formula & symmetry & system & functional & remark & result \\
\hline
surface with NC–Si(O)–O–Si–H dimers & - & - & VASP (PBE, half hole) & - & Si 2p shift of the right atom 1.04 eV \\
MgInIO$_{6}$ & P4$_{2}$nm, No. 102 & - & hybrid DFT (HSE06) & - & calculated band gap 2.96 eV \\
YNi$_{2}$Ir$_{3}$ & P6/mmm, No. 191 & - & DFT (r2SCAN) & - & volume 15.6 Å³/atom \\
NiIr$_{2}$Zn & P4/mmm, No. 123 & - & DFT (r2SCAN) & the magnetic order is undecided & net magnetic moment 0.37 μB/atom \\
TlTaS$_{3}$ & Pnma, No. 62 & point defect P$_\text{S}$ & r²SCAN, against HSE06's band edges & - & defect's donor level, below the conduction-band bottom 0.30 eV; dopant's acceptor level above the valence-band top 0.80 eV; defect's deepest level, from the nearer band edge 0.37 eV \\
ThSiTe & I4/mmm & - & r²SCAN+rVV10, harmonic & - & lowest optical phonon at Γ (negative if imaginary) by r2SCAN -199 cm⁻¹; highest phonon at Γ without the LO shift by r2SCAN 304 cm⁻¹; lowest phonon among the waves that double the cell (negative if imaginary) by r2SCAN -194 cm⁻¹; most imaginary phonon (negative, or 0 if there is none) by r2SCAN -199 cm⁻¹; top of the phonon spectrum by r2SCAN 304 cm⁻¹ \\
phosphorus-doped ZnTe with a dopant concentration of 10^16.8 cm⁻³, annealed at 400 °C after growth at 750 °C, an anion share of 0.15 and a hydrogen partial pressure of 10^0 bar & - & - & VASP (PBEsol with hybrid band edges) & - & log10 of the holes per cm³ 16.78; log10 of the compensating charge per cm³ 13.68; supersaturation -0.833 eV \\
Sr8Mn8O21 & P2/m & - & r²SCANh & - & volume 12.1 Å³/atom \\
ordered AgTe$_{0.5}$S$_{1.5}$ & Cc, No. 9 & - & DFT (r2SCAN) & - & density 5.14 g/cm³; energy above competing phases -15 meV/atom; cohesive energy 2.89 eV/atom \\
NaCl-type LaN & - & - & DFT (PBE) & - & net magnetic moment 0.00 μB/atom \\
CaRuSi & P4/nmm, No. 129 & - & DFT (r2SCAN) & - & density 4.69 g/cm³; energy above competing phases -66 meV/atom; cohesive energy 5.07 eV/atom; states at Fermi level 0.32 per eV per atom \\
Na$_{2}$PbF$_{6}$ & P4$_{2}$/mnm, No. 136 & - & hybrid DFT (HSE06) & - & calculated least direct gap 5.68 eV \\
BiPdTe & P213 & - & DFT (r2SCAN) & - & shear modulus 30 GPa; Young's modulus 81 GPa \\
LiAc2Ru & Fm-3m & - & DFT (r2SCAN) & - & volume 27.1 Å³/atom \\
potarite (PdHg) & - & - & DFT (r2SCAN) & - & net magnetic moment 0.00 μB/atom \\
Cs$_{2}$Pd$_{6}$Tl$_{3}$Pb$_{7}$ & Pm, No. 6 & - & r²SCAN+rVV10 & - & volume 26.5 Å³/atom \\
Sr$_{2}$MgH$_{6}$ & P-3, No. 147 & - & DFT (r2SCAN) & - & formation energy -0.54 eV/atom \\
GdPt$_{2}$In & P6$_{3}$/mmc, No. 194 & - & DFT (r2SCAN) & - & density 13.42 g/cm³; energy above competing phases -26 meV/atom; cohesive energy 5.48 eV/atom; states at Fermi level 0.48 per eV per atom \\
KSbF$_{6}$ & R-3, No. 148 & - & DFT (r2SCAN) & - & electron self-trapping energy 1.33 eV; depth of the self-trapped electron's level 3.40 eV; electron hopping barrier 0.68 eV \\
ordered Rb$_{0.5}$K$_{0.5}$SiH$_{3}$ & Pm, No. 6 & - & DFT (PBE) & - & formation energy -0.13 eV/atom \\
Ba$_{2}$IrGa & P2$_{1}$/m, No. 11 & - & DFT (r2SCAN) & - & volume 33.1 Å³/atom \\
Eu2Cu3P4 & P-4m2 & - & DFT (r2SCAN) & - & density 6.66 g/cm³; energy above competing phases 5 meV/atom; cohesive energy 4.07 eV/atom; states at Fermi level 0.34 per eV per atom \\
RaBaPt$_{2}$P$_{2}$ & P2$_{1}$, No. 4 & (100) slab & DFT (r2SCAN) & - & work function 2.43 eV \\
Y$_{2}$ScO$_{3}$Br$_{3}$ & C2/m, No. 12 & - & DFT (r2SCAN) & - & calculated band gap 4.43 eV \\
ZrTeSe$_{4}$ & Cmc2$_{1}$, No. 36 & - & optB86b-vdW & - & net magnetic moment 0.00 μB/atom \\
Mg$_{2}$Ni$_{6}$B & Fm-3m, No. 225 & - & DFT (r2SCAN) & - & largest atomic moment 0.12 μB; magnetisation 0.07 T; size of the spin polarisation at Fermi level 77 %; lead of parallel spins over the best other order 2.3 meV per magnetic atom \\
zinc-doped GaAs with a dopant concentration of 10^18.7 cm⁻³, annealed at 550 °C after growth at 1000 °C, an anion share of 0.8 and a hydrogen partial pressure of 10^−1 bar & - & - & our DFT code (r²SCAN) & in holes, at the solubility limit & log10 of the doping limit per cm³ 20.73 \\
GaSb subjected to a strain of +1.3% & - & - & DFT (PBEsol) & - & energy above the binaries 0.0 meV per atom \\
ScCuSi & Pnma & (101) surface & RPBE & - & adsorption energy of H by RPBE -0.67 eV; adsorption energy of C by RPBE 2.07 eV; adsorption energy of H less that of C by RPBE -2.74 eV \\
CsRh$_{2}$AsP & I4mm, No. 107 & - & DFT (PBE) & - & formation energy -0.70 eV/atom \\
strained Al$_{34}$Ga$_{12}$In$_{2}$N$_{48}$:C with ε = +2% & - & - & our DFT code (r²SCAN, Freysoldt) & - & (+/−) depth 0.597 eV; correlation energy U 0.606 eV \\
delafossite CuInO$_{2}$ & - & - & r²SCAN+rVV10 & - & density 6.44 g/cm³; energy above competing phases 32 meV/atom; cohesive energy 4.46 eV/atom \\